DFT results

compound; space group; case; theory; result
LuThPt2; Amm2; -; r2SCAN; formation energy from the elements -1.4 eV/atom
tetragonal CuOTl; #129; -; r2SCAN+rVV10; "crystallographic density D_x 8.63 g/cm^3; cohesive energy per atom 3.60 eV/atom"
monoclinic Br2ClSc; #12; -; HSE06; calculated E_g 4.1 eV
hexagonal FeN2W; #194; -; PBE; net magnetization 0.0 μ_B/atom
tetragonal Ba2F6Fe; #139; -; r2SCAN; mean atomic volume 15 Å^3/atom
cubic Cl6K2Ni; #225; -; r2SCAN+rVV10; mean atomic volume 24 Å^3/atom
orthorhombic Ba2Co4La2O11; #65; double counting: following, kelvin: 600; PBEsol+DMFT at 600 K; magnetic-ion PDOS normalized to the total DOS at the poorer DMFT gap edge (0 when the gap is absent or determined by a wide band) 0.0 %
Fe(OH)Cl; Cmc21; -; r2SCAN+U+rVV10; net magnetization 0.0 μ_B/atom
tetragonal Cl3CsHg; #123; -; HSE06; calculated E_g 2.9 eV
Fe3Br2Cl4; P31m; -; r2SCAN+rVV10; "crystallographic density D_x 4.00 g/cm^3; E_compound − E_competing phases 11 meV/atom; cohesive energy per atom 3.54 eV/atom"
orthorhombic AgGe2RbS5; #17; -; r2SCAN+rVV10; mean atomic volume 24 Å^3/atom
CsZnSbTeSe2; Cmc21; -; r2SCAN; formation energy from the elements -0.8 eV/atom